Calculated properties

Vanadium in an interstitial position in hexagonal TaB<sub>2</sub> (space group P6/mmm) was studied in optB86b-vdW on r²SCAN geometries (remark: not checked against measurements; it pushes an atom of B off its site), where its solution energy of V relative to bulk V equals 7.49 eV. interstitial H in amorphous In-Hf-Zn oxide (In:Hf:Zn = 3:1:2) (145-atom sample no. 4) was studied in r²SCAN (remark: a learned potential made the glass; the activation energy is too high, to judge by measurements on In-Ga-Zn oxides), where its minimax barrier for long-range diffusion starting at the lowest-energy site, charge state +1 equals 1.31 eV. The band of the symmetric C-H stretch of CH3 bonded to N (2 modes per cell) at the reacting site after the step SiMe3(NMe2) → SiMe3* + NMe2* on pristine Cu(111) (0.9 nm² surface cell) was studied in rev-vdW-DF2 (remark: such values missed their lab check in r2SCAN+rVV10; the product may have lower forms), where its intensity-weighted centroid of the harmonic frequencies equals 2836 cm⁻¹. Within RPBE, Ta diffusion along the fcc Rh Σ3[1-10](111) STGB (remark: the same calculation in r2SCAN missed its lab check) is found to have an activation energy for diffusion along [1-10] (including any defect formation energy) of 3.11 eV, an activation energy for diffusion along [11-2] (including any defect formation energy) of 3.11 eV, an activation energy in the easiest direction minus the bulk value of -0.34 eV and a ΔQ + E<sub>seg</sub> for the direction of lowest activation energy, with ΔQ = Q<sub>gb</sub> − Q<sub>bulk</sub> of -0.41 eV. Within transition-state theory on rev-vdW-DF2//r²SCAN+rVV10, the reaction N-Zr(NH2)(NMe2)2* + NH3 → N-Zr(NH2)2(NMe2)* + HNMe2 (co-reactant's ligand exchange; following N-H* + Zr(NMe2)4 → N-Zr(NMe2)3* + HNMe2 and then N-Zr(NMe2)3* + NH3 → N-Zr(NH2)(NMe2)2* + HNMe2; the grafted Zr is bonded to one NH and one NH2 of the surface) on β-Si<sub>3</sub>N<sub>4</sub>(0001) functionalized with 6.0 NH<sub>2</sub> and 6.0 NH per square nanometer (cell area 1.50 nm²) (remark: r2SCAN+rVV10 missed its lab check on barriers; the products lie above the transition state) is found to have a log10 reaction rate (s⁻¹ per free site, from the gas, 1 Torr, 100 °C) of -0.8, a log10 reaction rate (s⁻¹ per free site, from the gas, 1 Torr, 200 °C) of -0.1, a log10 reaction rate (s⁻¹ per free site, from the gas, 1 Torr, 300 °C) of 0.3, a log10 reaction rate (s⁻¹ per free site, from the gas, 1 Torr, 400 °C) of 0.7, a common logarithm of the rate coefficient in s⁻¹ for reaction from the adsorbed state at T = 100 °C of 4.0 and a common logarithm of the rate coefficient in s⁻¹ for reaction from the adsorbed state at T = 200 °C of 6.0. Within PBEsol, randomly placed Al atoms on La sites in Al2La (space group Fd-3m) (5.9 per 100 lattice sites, or 18% of the La sites) is found to have a minimum interatomic distance r<sub>min</sub> for La-La pairs of 3.38 Å, a shortest La–Al distance of 3.13 Å and a minimum interatomic distance r<sub>min</sub> for Al-Al pairs of 2.67 Å. Within PW6B95-D3(BJ)//ωB97X-D3(BJ), the reactant complex of the gas-phase protolysis MoH2(EtCp)2 + HI → MoH2(EtCp)I + EtCpH (singlet; EtCpH: 1-ethylcyclopentadiene) (remark: not checked against measurements) is found to have a ΔH(298 K) relative to separated reactants of -35.2 kJ/mol. Within r²SCAN, near-interface C interstitial in nitrided SiO<sub>2</sub>/4H-SiC on the polar faces (0.6 Å into the amorphous SiO2 from interface 2, the C face, (000-1), of 4H-SiC against nitrided SiO2, bonded to 1 C + 3 Si at charge +2, bonded to 1 C + 2 Si at charge -4, Fermi level at the VBM of 4H-SiC, against graphite) (remark: one site in one model; includes a wider rearrangement of the stack; its rebonding leaves an atom further out short of a bond; the defect moves or rebonds away from this site; not checked against measurements) is found to have an E<sub>form</sub>(q = -2) of 7.86 eV. Within TASK, missing O atom near the interface of an Al<sub>2</sub>O<sub>3</sub> film on Si(001) (lower Si(001)/a-Al<sub>2</sub>O<sub>3</sub> interface (interface 2), 5.3 Å into the a-Al<sub>2</sub>O<sub>3</sub>, site bonded to 3 Al) (remark: one site in one model; shallow levels aren't counted; includes a wider rearrangement of the stack; a lower structure may be missing) is found to have a q(E<sub>F</sub> = E<sub>VBM</sub>), Si of 2 e and a stable charge q with the Fermi energy at the bottom of the Si conduction band of 0.00 e. An O atom (bonded to 4 In; to 3 In without the defect; 3.06 Å from the defect) at interstitial H (charge -1; as a hydroxyl; nearest metals In at 2.6 Å, In at 2.7 Å, In at 2.7 Å, In at 2.9 Å and In at 2.9 Å) in amorphous In<sub>2</sub>O<sub>3</sub> was studied in r²SCAN (remark: not checked against measurements; a learned potential made the glass; metals trap two of the electrons, and in HSE06 such forms are almost never as stable as charge +1; includes a lasting rearrangement of the glass; without the cell's charged background, about 0.2 eV higher per unit of positive charge; with the core hole its sign may differ), where its O 1s binding energy shift in the initial-state approximation, relative to the O mean in the pristine film equals 0.05 eV and its initial-state O 1s core-level shift (CLS) from the same atom's binding energy in the pristine structure equals -0.37 eV. A metal with a share of the trapped electrons at an O vacancy holding one H (charge -1; with two electrons trapped on metals) in amorphous In-Ga-Zn oxide (In:Ga:Zn = 4:1:1) was studied in LAK ΔSCF on r²SCAN geometries (remark: not checked against measurements; a learned potential made the glass; most sites may ionize in a larger cell; some sites aren't minima in HSE06; some sites include a lasting rearrangement of the glass; most sites are probably less stable than at charge +1), where its 1σ of the Ga 2p CLS (N = 9 sites with Ga as that atom) equals 0.21 eV and its 1σ of the In 3d CLS (N = 33 sites with In as that atom) equals 0.25 eV. The complex formed by a P-on-In antisite defect and Sn at the In position in zincblende InP (space group F-43m) (charge +1, Cs symmetry, local vibrational mode: the 10th highest of 11, in a phonon gap) was studied in r²SCAN, where its fractional contribution of the defect's phosphorus atom to the kinetic energy of the mode equals 0.23, its fraction of the mode's kinetic energy on one P atom 2.26 Å from the defect P (largest among 3 such atoms) equals 0.20, its fraction of the mode's kinetic energy on a nearby In atom equals 0.07, its fraction of the mode's kinetic energy on one P atom 2.26 Å from the defect P (2nd largest among 3 such atoms) equals 0.06, its KE_atom/KE_mode for P at 2.26 Å from the defect P (rank 3 of 3 such atoms, largest share first) equals 0.06 and its angle between ⟨111⟩ and the displacement of the defect P atom equals 18 degrees. Within r²SCAN, an O atom (bonded to 2 In and 1 Ga; 3.30 Å from the defect) at an O vacancy with one H 2.1 Å away (charge -1; as H on metal; the missing O was bonded to 3 Ga; the metals nearest to the vacant site are Ga at 1.7 Å, In at 1.7 Å, Ga at 2.7 Å, Ga at 3.3 Å and Ga at 3.4 Å) in a-In-Ga-O (cation ratio In:Ga = 1:1) (remark: not checked against measurements; a learned potential made the glass; metals trap two of the electrons, and in HSE06 such forms are almost never as stable as charge +1; includes a lasting rearrangement of the glass; without the cell's charged background, about 0.2 eV higher per unit of positive charge; with the core hole its sign may differ) is found to have an O 1s binding energy shift in the initial-state approximation, relative to the O mean in the pristine film of -0.11 eV and an initial-state O 1s core-level shift (CLS) from the same atom's binding energy in the pristine structure of 0.07 eV. Within PBEsol, the band of the bend of OH bonded to Si (mixed with the Si-O stretch of OH bonded to Si; motion of the slab's own bonds; the higher in wavenumber of 2 such; 4 modes per cell) at the reacting site before the step O-SiMe3* + BCl3 → O-BCl2* + SiMe3Cl (earlier: SiMe3(NMe2) binds at O-H and loses NMe2 as HNMe2) on SiO<sub>2</sub>(101) (α-cristobalite, 4.9 single silanols/nm²) (1.6 nm² surface cell) (remark: not checked against measurements; rough, from few k-points) is found to have an in-plane IR intensity per cell (x + y) of 340 km/mol. the reaction Hf(CH3O)(MeCp)* → Hf(MeCp)* + CH3O* on Hf/N-terminated HfN(100) was studied in optB88-vdW//rev-vdW-DF2 (remark: this method puts whole depositions too far uphill), where its ΔE<sub>r</sub> (each adsorbed species calculated separately) equals 1.05 eV. Interstitial Ar in MgO (space group Fm-3m) (in the lowest form on its migration path) was studied in PBEsol (remark: a rival form or path lies close; not checked against measurements), where its lowest principal elastic dipole moment at charge 0 (positive sign: defect expands the lattice) equals 33.2 eV, its second-largest principal component of the elastic dipole tensor for charge state 0 (positive if the defect expands the lattice) equals 33.2 eV and its largest principal value of the elastic dipole tensor in charge state 0 (positive for lattice expansion) equals 34.4 eV. A C atom (bonded to H and 2 O, and to Ta of the surface) of intact adsorbed HCOOH on bare Ta(110) (coverage 0.81 per nm²) was studied in RPBE ΔSCF on r²SCAN+rVV10 geometries, where its binding energy of the C 1s photoemission line (zero at the Fermi level, calibrated using one measured line) equals 286.94 eV. Within r²SCAN+rVV10, the band of the in-plane vibration of H bonded to three Ir (the 3rd highest in wavenumber of 3 such; one mode per cell) at the reacting site after the step SiH3* → SiH2* + H* (earlier: SiH4 dissociates at its bond to H) on pristine Ir(111) (1.0 nm² surface cell) (remark: such values missed their lab check in r2SCAN+rVV10; one H had left the Si atom beforehand, which the equation doesn't show; the product may have lower forms) is found to have a ν̃_harm of 429 cm⁻¹ and a harmonic frequency of the deuterated isotopologue (D replacing H) of 303 cm⁻¹. The complex formed by C at the O position and Sn at the Hf position in baddeleyite-type HfO<sub>2</sub> (at the O site with 3 Hf neighbors (average distance 2.08 Å), spin moment 0 μB in the +2 charge state and 1 μB in the +1 charge state, with the +1 charge state in a metastable structure) was studied in r²SCAN (remark: it has rearranged away from the named sites; one charge is never the lowest (negative U); the host also self-traps holes; such barriers missed their lab check, and real ones can be far lower), where its hole capture barrier E<sub>b</sub> (classical, CCD, initial charge state q = +1) equals 2.34 eV. W on Hf's site next to interstitial H in HfZrO4 (space group Pc) (net spin 1 μB at charge +2 and 2 μB at charge +1, in a metastable form at charge +1) was studied in r²SCAN (remark: the pair isn't bound at some charges; this method missed its lab check), where its (2+/+) charge transition level above the VBM equals 2.62 eV and its (2+/+) charge transition level below the CBM equals 1.85 eV. the gas-phase protolysis Pt(CH3O)(MeCp)(CH3)2 + CH3OH → Pt(CH3O)2(MeCp)(CH3) + CH4 was studied in PBE0-D3(BJ)//ωB97X-D3(BJ) (remark: the same calculation in ωB97M-V missed its lab check on transition metals' reaction enthalpies), where its Δ<sub>r</sub>H(298 K) equals 26.6 kJ/mol. The complex formed by Cd at the Ga position and Mn at the Ga position in alpha-GaN (charge -1, spin 2, about Cs symmetry, nucleus: Cd with 4 N at 2.17 to 2.22 Å, part of the defect, 3.1 Å from the atom with the most spin) was studied in DD-PBE0 on HSE06 geometries (remark: the isotropic part lacks core polarization), where its A<sub>iso</sub>(¹¹¹Cd) equals -13.9 MHz and its axial part (A∥ − a<sub>iso</sub>)/2 of the cadmium-111 hyperfine interaction equals 0.30 MHz. solid W(C10H18F4P2)(CO)5 (C10H18F4P2 has SMILES CC(C)(C)P1C(F)(F)P(C(C)(C)C)C1(F)F) (molecular crystal in the P21/c structure, primitive cell of 8 formula units) was studied in rev-vdW-DF2, where its dens. equals 1.953 g cm⁻³ and its lattice constant along the unique axis equals 11.563 Å. H diffusion along the Σ13 (431)[-111] symmetric tilt grain boundary in bcc Mo was studied in RPBE (remark: the same calculation in r2SCAN missed its lab check), where its interstitial H migration energy along [-111] equals 0.23 eV and its interstitial H migration energy along [2-57] equals 0.74 eV.